| crystal | symmetry | expt. | method | remark | formation energy from the elements [eV/atom] |
|---|---|---|---|---|---|
| NiZn2O3 | P-3m1 | - | DFT-PBE | - | -1.03 |
| VTaC | P3m1 | - | MACE-MPA-0 (machine-learned potential) | - | -0.56 |
| ordered Sn0.25Si0.75C | Amm2 | - | PET-OMat-S (machine-learned potential) | - | 0.10 |
| Ti2FeP2Cl2 | Cm | - | DFT-PBE | doubtful | -0.83 |
| BP | P-6m2 | BP (cubic, F-43m): formation enthalpy -0.598 eV/atom (298 K) | DFT-r2SCAN | doubtful: it includes the strain energy of another functional's geometry | -0.10 |
| MgCa3F8 | Cmmm | - | AM05 | - | -3.88 |
| AlScAg2O4 | P-6m2 | - | MACE-MPA-0+D3(BJ) (machine-learned potential) | - | -2.24 |
| LuTiAl2O6 | P4/mmm | - | DFT-PBE | - | -2.67 |
| MoSSe | P-3m1 | - | PW91 | doubtful: it includes the strain energy of another functional's geometry | -0.77 |
| Ni5PtMn2 | P4/mmm | - | DFT-PBEsol | - | -0.13 |
| NiCo2Si6 | P-3m1 | - | DFT-PBEsol | - | -0.57 |
| InTaS2 | P6_3/mmc | - | TPSS | doubtful: it includes the strain energy of another functional's geometry | -0.86 |
| Ga2OTeI2 | Pmm2 | - | rev-vdW-DF2 | - | -0.65 |
| ordered Cd0.4Mg0.6O | I-4m2 | - | DFT-PBE | doubtful: it includes the strain energy of another functional's geometry | -1.93 |
| NaInClBr | P4mm | - | MACE-MPA-0 (machine-learned potential) | - | -1.25 |
| ordered InP0.6As0.4 | R3m | - | DFT-r2SCAN | doubtful: it includes the strain energy of another functional's geometry | -0.37 |
| TlBGaAl2As5 | R3m | - | PET-OMat-S (machine-learned potential) | - | -0.06 |
| InBP2 | P-3m1 | - | DFT (LDA) | doubtful: it includes the strain energy of another functional's geometry | 0.00 |
| ScBiSeTe2 | R3m | - | MS2 | doubtful: it includes the strain energy of another functional's geometry | -0.85 |
| B20 CoSi | P2_13 | formation enthalpy -0.5203 eV/atom (298 K) | DFT-PBE | - | -0.61 |
| RhCo3 | P-6m2 | - | DFT-r2SCAN | doubtful: it includes the strain energy of another functional's geometry | 0.04 |
| BaCaZr2O6 | Amm2 | - | revPBE | - | -3.21 |
| CsAgF2 | R-3m | - | DFT (LDA) | - | -1.88 |
| InGaO2 | R3m | - | rev-vdW-DF2 | - | -1.43 |